compound	space group	case	functional	lattice constant a [Å]	lattice constant c [Å]	mean distance from the doped site to its 6 nearest neighbours [Å]	change in volume per atom [%]
Fe2LiKCs4F12	R-3m	Mn_Fe, 1-in-4 replacement	r2SCAN	6.353	30.84	1.944	0.038